hexagonal VTi2C(11-20) surface in No. 194, film thickness 5.9 Å by PBEsol → near-Fermi-level density of states (DOS, window half-width ≈ 0.2 eV) 1.028 states/eV per atom
LaNi2BiAs in P4/nmm, (100) surface, 8.8 Å film by r²SCAN (remark: doubtful: the cells may differ in a second way, such as a distortion that only some of them made, so their differences needn't come from the stated change) → near-Fermi-level density of states (DOS, window half-width ≈ 0.2 eV) 0.660 states/eV per atom
tetragonal Rh3V2Mg in No. 123 by optB88-vdW → near-Fermi-level density of states (DOS, window half-width ≈ 0.2 eV) 1.146 states/eV per atom
Sc4Pd5Ag in P4/mmm, (110) surface, 4.7 Å film by rev-vdW-DF2 → near-Fermi-level density of states (DOS, window half-width ≈ 0.2 eV) 0.724 states/eV per atom
PdCo3SiGe3 in Cm, (010) surface, 8.9 Å film by WC → near-Fermi-level density of states (DOS, window half-width ≈ 0.2 eV) 0.646 states/eV per atom
BaSr, (10-10) film, about 11 Å thick by LDA+U → near-Fermi-level density of states (DOS, window half-width ≈ 0.2 eV) 1.754 states/eV per atom
Ni2AgIn2, (0001) film, about 10 Å thick (on the ordered crystal's own axes) by HSEsol+SOC → near-Fermi-level density of states (DOS, window half-width ≈ 0.2 eV) 0.413 states/eV per atom
trigonal Al4YMg(10-10) surface in No. 164, film thickness 14.3 Å by HSEsol → near-Fermi-level density of states (DOS, window half-width ≈ 0.2 eV) 0.426 states/eV per atom
tetragonal CuAu(110) surface in No. 141, film thickness 12.0 Å by r²SCAN+D3(BJ)-ATM → near-Fermi-level density of states (DOS, window half-width ≈ 0.2 eV) 0.268 states/eV per atom
monoclinic In2Nb5 in No. 12 by PBEsol → near-Fermi-level density of states (DOS, window half-width ≈ 0.2 eV) 0.896 states/eV per atom
cubic Tl3Yb(111) surface in No. 221, film thickness 10.9 Å by HSEsol (remark: doubtful) → near-Fermi-level density of states (DOS, window half-width ≈ 0.2 eV) 0.440 states/eV per atom
rhombohedral RhIr2Sc4(10-11) surface in No. 166, film thickness 7.6 Å by PBEsol → near-Fermi-level density of states (DOS, window half-width ≈ 0.2 eV) 0.716 states/eV per atom